Calculated properties

[DFT-r2SCAN] MgAuAl [#189]: bulk modulus B = 87 GPa
[DFT-r2SCAN] CaLu₃Au₄ [#229]: bulk modulus B = 94 GPa
[DFT-r2SCAN] Zr₈O₃ [#139]: bulk modulus B = 145 GPa
[DFT-r2SCAN] YZnSi [I-4m2], no spin: bulk modulus B = 93 GPa
[DFT-r2SCAN] LuAuSn [P63mc]: bulk modulus B = 91 GPa
[DFT-r2SCAN] KNaLi2O2 [P4/nmm]: bulk modulus B = 54 GPa
[DFT-r2SCAN] W2RuB2 [Cmmm]: bulk modulus B = 337 GPa
[DFT-PBE] LaNi₄B [#191]: bulk modulus B = 142 GPa